Calculated properties

formula	case	theory	remark	result
the aqueous cleavage of the Si-Ge bond of Si(GeH3)2F-GeH3 (a cluster model of SiGe) by HF2⁻	3 further explicit waters, etchant at 1 mol/L, associative path	r2SCAN-D4/SMD//B3LYP-D4	this method missed its lab check	Gibbs free energy of association of the separated reactants into the reactant complex at 25 °C 22.7 kJ mol⁻¹; Gibbs energy change from the separated reactants to the first intermediate (adduct) at 25 °C 21.7 kJ mol⁻¹; relative free energy of the bond-cleaved second intermediate bearing a new group on its center (25 °C, sum of isolated reactants set to zero) 55.5 kJ mol⁻¹; Gibbs free energy change from the separated reactants to the product complex at 25 °C -73.1 kJ mol⁻¹
hydrolytic Si–N scission by liquid H2O in a Si(OH)₃-NHSi(OH)₃ cluster representing silicon nitride	3 further explicit waters, in pure water, associative path	ωB97M-V/C-PCM//B3LYP-D4	this method missed its lab check	Gibbs free energy of association of the separated reactants into the reactant complex at 25 °C 3.4 kJ mol⁻¹; Gibbs free energy of the first transition state (Si-O bond formation) relative to the separated reactants at 25 °C 69.1 kJ mol⁻¹; Gibbs energy change from the separated reactants to the first intermediate (adduct) at 25 °C 68.9 kJ mol⁻¹; ΔG(TS2, 2 H transfers) vs. separated reactants at 25 °C 82.6 kJ mol⁻¹; Gibbs free energy of the second intermediate (adduct) relative to the separated reactants at 25 °C 20.3 kJ mol⁻¹; ΔG(separated reactants → Si-N cleavage TS3) at 25 °C 21.7 kJ mol⁻¹
Si–Ge bond cleavage in SiH₂(OH)-GeH₃ (a cluster model of SiGe) by HF in aqueous solution	3 further explicit waters, etchant at 1 mol/L, associative path	r2SCAN-D4/SMD//B3LYP-D4	this method missed its lab check	Gibbs free energy of association of the separated reactants into the reactant complex at 25 °C 16.3 kJ mol⁻¹; Gibbs energy change from the separated reactants to the first intermediate (adduct) at 25 °C 49.4 kJ mol⁻¹; ΔG‡(TS2) with respect to the separated reactants for Si–Ge bond scission at 25 °C 59.7 kJ mol⁻¹; relative free energy of the bond-cleaved second intermediate bearing a new group on its center (25 °C, sum of isolated reactants set to zero) 43.5 kJ mol⁻¹; Gibbs free energy change from the separated reactants to the product complex at 25 °C -82.4 kJ mol⁻¹
aqueous Si-H hydrolysis of the SiGeSn model cluster Si(SiH₃)(SnH₃)(OH)-H by H2O	3 further explicit waters, in pure water, direct path with no adduct	LC-ωPBE-D3(BJ)/SMD//B3LYP-D4	this method missed its lab check	Gibbs free energy of association of the separated reactants into the reactant complex at 25 °C 12.1 kJ mol⁻¹; G(TS) − ΣG(isolated reactants) at 25 °C for Si–O formation and Si–H scission with transfer of 3 H 113.2 kJ mol⁻¹; Gibbs free energy change from the separated reactants to the product complex at 25 °C -61.9 kJ mol⁻¹